compound, case, theory, remark, result
amorphous In-Ga-Zn-O (In:Ga:Zn = 5:1:6), "In atom (bonded to 5 O at 2.08 to 2.29 Å) (the lower in coupling of 2 such), defect-free quenched configuration #1", r2SCAN meta-GGA, "such values missed their lab check, which had only other elements; a learned potential made the glass", quadrupole coupling C_Q of ¹¹⁵In -184 MHz; field-gradient asymmetry η 0.45
amorphous In-Ga-Zn oxide (In:Ga:Zn = 5:1:3), "In atom (bonded to 5 O at 2.05 to 2.17 Å), defect-free, quenched sample 3", r2SCAN with semicore states, "such values missed their lab check, which had only other elements; a learned potential made the glass", quadrupole coupling C_Q of ¹¹⁵In -191 MHz
amorphous In-Ga-Zn-O (In:Ga:Zn = 2:1:1), "In atom (with a share of the trapped electrons; neighbours O at 2.11, 2.13 and 2.21 Å; nearest metal In at 2.93 Å; 2.74 Å from the defect) at interstitial H (charge -1; as a hydroxyl; nearest metals Ga at 2.5 Å, Ga at 2.6 Å, In at 2.7 Å, In at 2.7 Å and In at 2.8 Å)", HSE06 on r2SCAN geometries, "such values missed their lab check, which had only other elements; a learned potential made the glass; metals trap two of the electrons, and in HSE06 such forms are almost never as stable as charge +1; includes a lasting rearrangement of the glass", quadrupole coupling C_Q of ¹¹⁵In -294 MHz; field-gradient asymmetry η 0.72
amorphous In-Ga-Zn-O (In:Ga:Zn = 4:2:3), "In atom (bonded to 5 O at 2.04 to 2.18 Å), defect-free quenched configuration #1", LAK on r2SCAN geometries, "such values missed their lab check, which had only other elements; a learned potential made the glass", quadrupole coupling C_Q of ¹¹⁵In 293 MHz
amorphous InGaZnO4 of low density (4.75 g/cm³), "In atom (bonded to 5 O; 2.91 Å from the defect) at interstitial H (charge -1; as H on metal; nearest metals Ga at 1.6 Å, In at 2.9 Å, Zn at 2.9 Å, In at 3.1 Å and Zn at 3.1 Å)", LAK on r2SCAN geometries, "such values missed their lab check, which had only other elements; a learned potential made the glass; the structure isn't a minimum in HSE06; usually not the lowest form at this charge; includes a lasting rearrangement of the glass", quadrupole coupling C_Q of ¹¹⁵In 278 MHz
amorphous In-Ga-Zn-O (In:Ga:Zn = 3:1:1), "In atom (bonded to 6 O; 3.57 Å from the defect) at an O vacancy holding one H (charge +1; as H on metal; the missing O was bonded to 2 In and 1 Ga; nearest metals Ga at 1.6 Å, In at 2.2 Å, In at 2.6 Å, In at 3.2 Å and In at 3.6 Å)", r2SCAN meta-GGA, "such values missed their lab check, which had only other elements; a learned potential made the glass", quadrupole coupling C_Q of ¹¹⁵In -167 MHz; field-gradient asymmetry η 0.24
amorphous In-Ga-Zn-O (In:Ga:Zn = 3:2:1), "In atom (bonded to 6 O at 2.11 to 2.34 Å), defect-free quenched configuration #1", LAK on r2SCAN geometries, "such values missed their lab check, which had only other elements; a learned potential made the glass", quadrupole coupling C_Q of ¹¹⁵In -74 MHz
amorphous In-Ga-Zn-O (In:Ga:Zn = 2:2:1), "In atom (bonded to 4 O; 2.84 Å from the defect) at interstitial H (charge +1; as a hydroxyl; nearest metals Ga at 2.5 Å, Zn at 2.6 Å, In at 2.8 Å, In at 2.8 Å and In at 3.0 Å)", HSE06 on r2SCAN geometries, "such values missed their lab check, which had only other elements; a learned potential made the glass", quadrupole coupling C_Q of ¹¹⁵In 237 MHz
amorphous In-Ga-Zn-O (In:Ga:Zn = 4:1:1), "In atom (bonded to 5 O; to 6 O without the defect; 2.77 Å from the defect) at an O vacancy (charge +2; the missing O was bonded to 3 In and 1 Ga; nearest metals Ga at 1.6 Å, In at 2.1 Å, In at 2.5 Å, In at 2.8 Å and In at 3.3 Å)", r2SCAN meta-GGA, "such values missed their lab check, which had only other elements; a learned potential made the glass", quadrupole coupling C_Q of ¹¹⁵In -123 MHz; field-gradient asymmetry η 0.59
amorphous In-Ga-Zn-O (In:Ga:Zn = 10:1:1), "In atom (bonded to 4 O; to 5 O without the defect; 2.62 Å from the defect) at an O vacancy (charge 0; the missing O was bonded to 2 In and 1 Ga; nearest metals Ga at 1.8 Å, In at 2.1 Å, In at 2.6 Å, In at 3.1 Å and In at 3.2 Å)", LAK on r2SCAN geometries, "such values missed their lab check, which had only other elements; a learned potential made the glass; it may ionize in a larger cell; the sign means little, as η is near 1", quadrupole coupling C_Q of ¹¹⁵In -220 MHz
amorphous InGaO_x (In/Ga = 3/1), "In atom (bonded to 5 O at 2.08 to 2.24 Å), defect-free quenched configuration #3", HSE06 on r2SCAN geometries, "such values missed their lab check, which had only other elements; a learned potential made the glass", quadrupole coupling C_Q of ¹¹⁵In -207 MHz
amorphous In-Zn oxide (In:Zn = 1:3), "In atom (bonded to 6 O at 2.13 to 2.38 Å), defect-free, quenched sample 2", HSE06 on r2SCAN geometries, "such values missed their lab check, which had only other elements; a learned potential made the glass", quadrupole coupling C_Q of ¹¹⁵In 129 MHz